Simulation summary

compound	space group	method	result
NiMn3	Fm-3m	r2SCAN + spin-orbit coupling	orbital moments (spins along a, Ni) 0.045 μB
K2PtC4N4I2	P21/c	r2SCAN	elastic constant (C11) 26.7 GPa; elastic constant (C12) 6.5 GPa; elastic constant (C13) 12.6 GPa; elastic constant (C22) 14.7 GPa; elastic constant (C23) 6.8 GPa; elastic constant (C33) 30.4 GPa
Au3Zn2	Fdd2	r2SCAN	mean Bader basin volume (Au) 19.1 Å³; mean Bader basin volume (Zn) 11.7 Å³
Ti3Si	I-4	r2SCAN	volume 16.3 Å³ per atom